Computed values

F6HgNa3 [R3, #146]
functional: r²SCAN
calculated E_CBM − E_VBM in the gapped spin channel: 4.47 eV

As2BaInO8 [C2/m, #12]
functional: r²SCAN
calculated E_CBM − E_VBM in the gapped spin channel: 4.15 eV

Cl6LiMnPb [P-31c, #163]
functional: r2SCAN+U
calculated E_CBM − E_VBM in the gapped spin channel: 3.70 eV

Cl8CsFe2Ni [C2/m, #12]
functional: r2SCAN+U+rVV10
calculated E_CBM − E_VBM in the gapped spin channel: 3.06 eV

AlBaO8V2 [P-3m1, #164]
functional: r²SCAN
calculated E_CBM − E_VBM in the gapped spin channel: 4.09 eV

Cs2O8Pa3 [C2/m, #12]
functional: r²SCAN
calculated E_CBM − E_VBM in the gapped spin channel: 4.24 eV

MgNp3Rb3S8 [C2/m, #12]
functional: r2SCAN+rVV10
calculated E_CBM − E_VBM in the gapped spin channel: 2.96 eV

Cd2Cs2F7 [C2/m, #12]
functional: r²SCAN
calculated E_CBM − E_VBM in the gapped spin channel: 5.16 eV

Ag2NiInF8 [P2/m]
functional: r2SCAN+U
calculated E_CBM − E_VBM in the gapped spin channel: 2.83 eV

Be3Co [I4/mmm, #139]
functional: r²SCAN
calculated E_CBM − E_VBM in the gapped spin channel: 0.53 eV

Mn2O8PuU [Cmmm, #65]
functional: r2SCAN+U
calculated E_CBM − E_VBM in the gapped spin channel: 2.65 eV

Br9Cs3LaNa2 [P-3m1, #164]
functional: r2SCAN+rVV10
calculated E_CBM − E_VBM in the gapped spin channel: 4.67 eV